Crystal; Space group; Case; Functional; Remark; ¹⁷O Fermi contact term [MHz]; A_dip(¹⁷O) (A∥ = A_iso + 2A_dip) [MHz]; ¹⁷O quadrupolar coupling constant C_Q [MHz]; Local spin population from Voronoi analysis [electrons]
monoclinic hafnium(IV) oxide; P21/c, no. 14; complex formed by Nb replacing Hf and interstitial O, charge 0, spin 1/2, about C1 symmetry, nucleus: O with 2 O at 2.03 to 2.28 Å and 3 Hf at 2.11 to 2.35 Å, part of the defect and with the most spin; DD-PBE0 on HSE06 geometries; this charge is never the stable one; -54.4; -95.3; -8.48; 0.585
alpha-aluminum(III) oxide; -; complex formed by Ca replacing Al and H in an interstitial position, charge +1, spin 1/2, about C1 symmetry, nucleus: O with 4 Al at 1.87 to 2.24 Å and 1 O at 2.10 Å, with the most spin; DD-PBE0 on HSE06 geometries; -; -68.8; -93.4; -9.61; 0.568